Formula & Symmetry & Theory & max. atomic moment [μ_B] & net magnetization [T] & FM stabilisation energy against the most favourable competing order [meV per magnetic atom] \\
\hline
Li2MnN2 & P-3m1 & r2SCAN+rVV10 & 2.67 & 0.00 & -1.8 \\
CoO2 & I-42d, #122 & r2SCAN+U & 2.80 & 0.00 & -657 \\